Calculated properties

## Ag5Cu4 (space group P-3m1), (10-10) surface, 9.6 Å film
PBEsol results
E<sub>vac</sub> − E<sub>F</sub>: 4.44 eV

## Ru3 Ta1 (space group R-3m, no. 166), (0001) facet, slab thickness = 21.9 Å
r2SCAN results
mean nearest-neighbor separation: 2.638 Å
slab thickness between the outermost nuclei: 19.72 Å
shortest interatomic contact: 2.554 Å